Calculated properties

DD-PBE0 gives interstitial O in amorphous In-Ga-Zn oxide (In:Ga:Zn = 2:1:1) (at a site where it rests at charge 0 as a peroxide ion, with O bonded to In at 2.12 Å, In at 2.22 Å, and O bonded to Zn at 2.01 Å, In at 2.16 Å, Fermi level at the conduction band minimum, against ½O2) (remark: a learned potential made the glass; not checked against measurements, and a related check on crystals missed; a single hole may be bound too weakly; one site in one model) a formation energy (charge -1) of 0.45 eV.

r²SCAN+rVV10//rev-vdW-DF2 predicts that Ir(CH3C(O)CHC(CH2)O)(acac)2 adsorbed on Si-terminated IrSi(011) (axes b < a < c) (acac: acetylacetonate) (remark: the same calculation in rev-vdW-DF2 missed its lab check) has a formation energy (against Ir(s), CH4(g), H2O(g) and H2(g)) of 15.50 eV.

RPBE//rev-vdW-DF2 gives cyclo[CH2CH2CHCHCH] adsorbed on N/Ti-terminated TiN(100) (remark: the same calculation in rev-vdW-DF2 missed its lab check) a formation energy (against CH4(g) and H2(g)) of 6.34 eV.

r²SCAN+rVV10//rev-vdW-DF2 predicts that adsorbed SiI2CH3 on the Si termination of C49-TiSi2(021) (indexed with a < c < b) (remark: the same calculation in rev-vdW-DF2 missed its lab check) has a formation energy (against CH4(g), SiH4(g), HI(g) and H2(g)) of -2.40 eV.

optB88-vdW//rev-vdW-DF2 predicts that the BH/Ru(10-11) adsorption system (remark: the same calculation in rev-vdW-DF2 missed its lab check) has a formation energy (against BH3(g) and H2(g)) of -2.25 eV.

r2SCAN gives a V_{Ti}^0 center in dititanium nitride (P42/mnm, No. 136) (remark: not checked against measurements) a formation energy (against bulk Ti) of 3.86 eV.

r²SCAN+rVV10//rev-vdW-DF2 predicts that CH3N(CH2)CHCH(CH3)O adsorbed on the (111) facet of NiSi2 with Si as the terminating layer (remark: the same calculation in rev-vdW-DF2 missed its lab check) has a formation energy (against CH4(g), NH3(g), H2O(g) and H2(g)) of 3.96 eV.

HSE06 (relaxed in HSE06) gives O_i defect in amorphous In-Ga-Zn oxide, cation ratio In:Ga:Zn = 1:3:2 (at a site where it rests at charge 0 as a peroxide ion, with O bonded to Ga at 1.88 Å, Zn at 2.08 Å, and O bonded to Ga at 1.84 Å, Fermi level at the conduction band minimum, against ½O2) (remark: a learned potential made the glass; not checked against measurements, and a related check on crystals missed; one site in one model) a formation energy (charge 0) of 1.25 eV, a formation energy (charge -1) of 0.15 eV and a formation energy (charge -2) of -1.40 eV.

HSE06 gives one added water molecule (whole or as two hydroxyls) in amorphous In-Ga oxide (In:Ga = 1:1) (at a site beside a void where it rests at charge 0 as two hydroxyls, with O bonded to In at 2.15 Å, Ga at 2.19 Å, In at 2.34 Å, and O bonded to In at 2.21 Å, In at 2.29 Å, Fermi level at the conduction band minimum, against water vapour) (remark: a learned potential made the glass; not checked against measurements, and a related check on crystals missed; without dispersion; one site in one model) a formation energy (charge 0) of -0.87 eV.

r²SCAN+rVV10//rev-vdW-DF2 gives Mo(HN(CH3)2)(N(CH3)2)3(NH2) adsorbed on Mo/N-terminated β-Mo2N(001) (remark: the same calculation in rev-vdW-DF2 missed its lab check; may include the slab's own magnetism) a formation energy (against Mo(s), CH4(g), NH3(g) and H2(g)) of 3.77 eV.

HSE06 gives H interstitial in amorphous Ga-Zn-O (Ga:Zn = 5:1) (mean over 13 sites with 1 Ga + 1 Zn around the site, Fermi level at the conduction band minimum, against ½H2) (remark: a learned potential made the glass; not checked against measurements) a formation energy (charge -1, counting only the hydride at -1) of 0.50 eV.

RPBE//rev-vdW-DF2 gives CH2 adsorbed on Si-terminated CoSi2(111) (remark: the same calculation in rev-vdW-DF2 missed its lab check) a formation energy (against CH4(g) and H2(g)) of 1.18 eV.

rev-vdW-DF2 gives CH3CHC adsorbed on N-terminated ε-TaN(10-11) (remark: this method missed its lab check) a formation energy (against CH4(g) and H2(g)) of 1.82 eV.

r²SCAN+rVV10//rev-vdW-DF2 gives the CH3N(C)CHCNC/Co(0001) adsorption system (remark: the same calculation in rev-vdW-DF2 missed its lab check) a formation energy (against CH4(g), NH3(g) and H2(g)) of 8.48 eV.

HSE06 gives a-InGaZnO (In:Ga:Zn = 10:1:1) with one O atom replaced by N (at an O site originally bonded to Ga at 1.84 Å, In at 2.04 Å, In at 2.14 Å, Fermi level at the conduction band minimum, against ½N2 and ½O2) (remark: a learned potential made the glass; not checked against measurements, and a related check on crystals missed; a single hole may be bound too weakly; one site in one model) a formation energy (charge 0) of 4.70 eV.

rev-vdW-DF2 gives AlHCl adsorbed on W(110) (remark: this method missed its lab check) a formation energy (against Al(s) and HCl(g)) of -3.00 eV.

optB88-vdW//rev-vdW-DF2 gives Ni(acac) adsorbed on Ni(111) (acac: acetylacetonate) (remark: the same calculation in rev-vdW-DF2 missed its lab check) a formation energy (against Ni(s), CH4(g), H2O(g) and H2(g)) of 4.74 eV.

HSE06 predicts that F on O's site in amorphous In-Ga-Zn oxide (In:Ga:Zn = 4:2:3) (mean over sites, Fermi level at the conduction band minimum, against ½F2 and ½O2) (remark: a learned potential made the glass; not checked against measurements; some of its traps are shallow in r2SCAN, and may ionise in a larger cell) has a formation energy (charge -1) of 0.53 eV.

HISS predicts that interstitial oxygen in low-density amorphous InGaZnO4 (5.24 g/cm³) (at a site where it rests at charge 0 as a peroxide ion, with O bonded to Ga at 1.93 Å, In at 2.28 Å, and O bonded to Zn at 1.96 Å, In at 2.22 Å, Fermi level at the conduction band minimum, against ½O2) (remark: a learned potential made the glass; not checked against measurements, and a related check on crystals missed; a single hole may be bound too weakly; one site in one model; a lower form of another sort isn't counted) has a formation energy (charge -1) of 0.13 eV.

r2SCAN gives an interstitial O2 molecule in amorphous In-Ga-Zn oxide (In:Ga:Zn = 5:1:6) (at a site beside a void where it rests at charge 0 as a triplet O2 molecule, with O bonded to no metal, and O bonded to no metal, Fermi level at the conduction band minimum, against O2 gas) (remark: a learned potential made the glass; not checked against measurements, and a related check on crystals missed; without dispersion; one site in one model; includes a lasting rearrangement of the glass) a formation energy (charge -2) of 0.04 eV.

r²SCAN+rVV10//rev-vdW-DF2 gives cyclo-CH2CH2CH2CH2CH2CH2CH2CH adsorbed on Ir(111) (remark: the same calculation in rev-vdW-DF2 missed its lab check) a formation energy (against CH4(g) and H2(g)) of 5.60 eV.

HISS predicts that O2 as a molecular interstitial in an amorphous oxide with cation composition In:Zn = 2:1 (at a site beside a void where it rests at charge 0 as a triplet O2 molecule, with O bonded to Zn at 2.33 Å, and O bonded to Zn at 2.35 Å, Fermi level at the conduction band minimum, against O2 gas) (remark: a learned potential made the glass; not checked against measurements, and a related check on crystals missed; without dispersion; one site in one model; includes a lasting rearrangement of the glass) has a formation energy (charge -1) of -0.08 eV and a formation energy (charge -2) of -1.09 eV.

RPBE//rev-vdW-DF2 gives CH3NCH* on Si/Ti-terminated Ti5Si3(0001) (remark: the same calculation in rev-vdW-DF2 missed its lab check; its magnetic state may differ from rev-vdW-DF2's; the program warned about an electronic state) a formation energy (against CH4(g), NH3(g) and H2(g)) of 1.47 eV.

rev-vdW-DF2 predicts that BBB adsorbed on Ni/Si-terminated NiSi(111) (remark: this method missed its lab check; the surface itself rearranges) has a formation energy (against BH3(g) and H2(g)) of -1.94 eV.

RPBE//rev-vdW-DF2 predicts that SiCl2OC(CH3)(CHC(CH3)(O)) on the Co/Si termination of CoSi(100) (remark: the same calculation in rev-vdW-DF2 missed its lab check) has a formation energy (against CH4(g), H2O(g), SiH4(g), HCl(g) and H2(g)) of 3.60 eV.

DD-PBE0 gives F interstitial in amorphous In-Ga-O (In:Ga = 1:5) (at a site where it rests at charge -1 as a fluoride ion, with F bonded to Ga at 1.96 Å, In at 2.23 Å, Fermi level at the conduction band minimum, against ½F2) (remark: a learned potential made the glass; not checked against measurements; one site in one model) a formation energy (charge -1) of -3.82 eV.

rev-vdW-DF2 gives BHOC(CF3)(CHC(CF3)(O)) on Cu(111) (remark: this method missed its lab check) a formation energy (against BH3(g), H2O(g), CH4(g), HF(g) and H2(g)) of 8.24 eV.

rev-vdW-DF2 gives Rh(cod)Cp adsorbed on Rh(111) precovered with 3.8 NH per nm² (1.57 nm² cell, cod: 1,5-cyclooctadiene) (remark: this method missed its lab check on clean surfaces) a formation energy (against Rh(cod)Cp(g)) of -1.00 eV.

RPBE//rev-vdW-DF2 gives SiCH3 adsorbed on Ru/Si-terminated CsCl-type RuSi(110) (remark: the same calculation in rev-vdW-DF2 missed its lab check) a formation energy (against CH4(g), SiH4(g) and H2(g)) of 0.09 eV.

rev-vdW-DF2 predicts that Al(N(CH3)2)I adsorbed on Al-terminated γ-TiAl(110) (remark: this method missed its lab check) has a formation energy (against Al(s), CH4(g), NH3(g), HI(g) and H2(g)) of -1.49 eV.

r2SCAN gives a C vacancy near the interface of SiO2 on 4H-SiC(11-20) (0.8 Å into the 4H-SiC from interface 2, at a site bonded to 1 O + 3 Si, Fermi level at the VBM of 4H-SiC, against graphite) (remark: one site in one model; the defect moves or rebonds away from this site; includes a wider rearrangement of the stack; not checked against measurements) a formation energy (charge 0) of 0.00 eV.

r2SCAN gives near-interface O vacancy in Al2O3/Al0.25Ga0.75N(0001) (1.7 Å into the amorphous Al2O3 from interface 2, the N face, (000-1), of Al0.25Ga0.75N against Al2O3, at a site bonded to 3 Al, Fermi level at the VBM of Al0.25Ga0.75N, against O2 molecules) (remark: one site in one model; not checked against measurements) a formation energy (charge +1) of 4.95 eV.